lithium nitride (Li3N4) (No. 139) by r²SCAN -> mass per unit volume 1.69 g/cm³, energy above the lowest-energy combination of other phases 108 meV atom⁻¹, cohesive energy 3.65 eV/atom, DOS at E_F 0.28 per eV per atom
CsPbBr2Cl (No. 62) by PBEsol, quasi-harmonic to first order -> α_L (directional mean, 300 K, PBEsol) 31.7 ×10⁻⁶ K⁻¹, average Grüneisen parameter at 300 K (PBEsol) 1.79
NaPbFe2O6 (P1) by r²SCAN -> V/N 11.6 Å³ per atom
Rb2O2 (P-62m) by r²SCAN -> mass per unit volume 4.02 g/cm³, energy above the lowest-energy combination of other phases 33 meV atom⁻¹, cohesive energy 2.89 eV/atom; vs measured: Rb2O2 (orthorhombic, Immm): density 3.8 g/cm³ (298 K)
RuPtBe2 (Fm-3m) by r²SCAN -> heat of formation -0.53 eV/atom
lutetium uranium nitride (Lu7U2N10) (No. 166) by r²SCAN -> heat of formation -1.87 eV/atom
scandium hafnium oxide (Sc4Hf3O12) (No. 2) by GGA-PBE -> mass per unit volume 6.68 g/cm³, energy above the lowest-energy combination of other phases 25 meV atom⁻¹, cohesive energy 7.34 eV/atom
LaB6 (Pm-3m) by GGA-PBE -> mass per unit volume 4.72 g/cm³, energy above the lowest-energy combination of other phases -157 meV atom⁻¹, cohesive energy 6.52 eV/atom, DOS at E_F 0.12 per eV per atom; vs measured: density 4.76 g/cm³, cohesive energy 6.249 eV per atom (atomisation enthalpy at 298 K, laser-induced fluorescence)